crystal  system  method  remark  result
w-AlN  vacancy–silicon defect pair (V_Al–Si_Al), spin-polarized, total moment 2 μB at charge state 0 and 1 μB at charge state -1  DFT (r2SCAN)  such barriers missed their lab check, and real ones can be far lower  Marcus-theory energy barrier to hole capture, initial charge -1 0.49 eV
hydroxylated (1̄11) face of monoclinic-phase HfO₂ bearing 2.3 terminal and 2.3 bridging OH groups per square nanometer  C atom (in C9H23HfN3; bonded to 3 H and C; one of 3 alike) of the adsorbed product of the step O-Hf(NEtMe)3* + O → O-Hf(NEtMe)2(NMeCHMe)* + OH (earlier: Hf(NEtMe)4 binds at O-H and loses NEtMe as HNEtMe), surface concentration Γ = 0.76 nm⁻²  r2SCAN on r2SCAN+rVV10 geometries  the product may have lower forms  Bader effective charge of carbon in the ground state 0.03 e; Bader atomic charge q(C) in the core-hole final state, hole charge counted -1.08 e; core-hole-induced increase in the adsorbate's Bader electron count (overestimates CT) 0.13; spread of initial-state C 1s binding-energy shifts over like sites (maximum minus minimum) 0.11 eV
C interstitial near the interface of SiO₂ on the (0001) and (000-1) faces of 4H-SiC, model 3  4H-SiC(0001) Si-face/SiO₂ interface 1, site 1.5 Å on the 4H-SiC side, 2 C and 1 Si bonds at charge +2 vs. 1 C and 3 Si bonds at charge -2  hybrid DFT (HSE06)  one site in one model; its depth differs with its charge; this method missed its lab check  (-1/-2) charge transition level above the a-SiO₂ VBM 5.57 eV; E_c − E(-1/-2), amorphous SiO₂ 1.91 eV
amorphous 10:1:1 indium-gallium-zinc oxide  O atom (bonded to 4 In; 3.13 Å from the defect) at interstitial H (charge -1; as H on metal; nearest metals In at 1.8 Å, In at 2.8 Å, Zn at 2.9 Å, Ga at 3.2 Å and In at 3.2 Å)  LAK on r2SCAN geometries  such values missed their lab check; a learned potential made the glass; usually not the lowest form at this charge; includes a lasting rearrangement of the glass  ¹⁷O NMR quadrupolar coupling parameter C_Q -1.68 MHz